crystal  theory  E_surf [J m⁻²]  surface-clearing potential [eV]  mean value of the surface stress [N/m]  distance in μ from phase coexistence [eV]  energy of the segregated relative to the unsegregated state [eV]
phosphorus in silicon (001) strained by +3.65% and exposed to antimony at Δμ = −0.44 eV  Ours   (LDA)  0.864  -0.960  0.411  0.47  -0.399